Calculated properties

Hf3SnS8 (space group P2) by DFT (PBEsol) → volume per atom 21.5 Å³ per atom
Sn2PbSi5 (space group P-42m), -1.5% uniaxial strain along [001] by r2SCAN meta-GGA → E(ε) − E(0) 1.478 meV per atom, axial stress under uniaxial loading (tensile positive) -1.185 GPa